{"compound": "TlPb2SbTe4", "space_group": "Cmmm", "method": "r²SCAN", "G [GPa]": 23, "modulus of elasticity [GPa]": 58}
{"compound": "Tl2BaTe4", "space_group": "P4/nbm", "method": "r²SCAN", "formation energy [eV per atom]": -0.72}
{"compound": "AgAuTe", "space_group": "P21/c", "method": "r2SCAN+rVV10", "formation energy [eV per atom]": -0.03}
{"compound": "Mn3Sb", "space_group": "Cmcm", "method": "r²SCAN", "formation energy [eV per atom]": -0.13}
{"compound": "Os3As4Te2", "space_group": "Pnnm", "method": "r2SCAN+rVV10", "formation energy [eV per atom]": -0.20}
{"compound": "Sc2NiAl3", "space_group": "P63/mmc", "method": "r²SCAN", "mean atomic volume [Å3/atom]": 16.6}
{"compound": "Ca2FeNbO6", "space_group": "R3", "method": "r2SCAN+U", "formation energy [eV per atom]": -2.92}
{"compound": "CsRbTe2", "space_group": "Pmc21", "method": "r2SCAN+rVV10", "mean atomic volume [Å3/atom]": 41.4}
{"compound": "Na2TiO3", "space_group": "Cmc21", "method": "r2SCANh", "calculated direct gap Eg^dir [eV]": 5.66, "ρ [g/cc]": 2.74, "energy relative to the most stable decomposition products [meV per atom]": 36, "experiment": "Na2TiO3 (phase not stated): density 3.19 g/cm³"}
{"compound": "Sr2HfTiO6", "space_group": "R-3", "method": "r2SCANh", "magnetic moment per atom [Bohr magnetons per atom]": 0.00}
{"compound": "scheelite GdVO4", "method": "r2SCAN+U", "magnetic moment per atom [Bohr magnetons per atom]": 0.00}
{"compound": "Na2RuNbO6", "space_group": "C2/m", "method": "r²SCAN", "mean atomic volume [Å3/atom]": 11.3}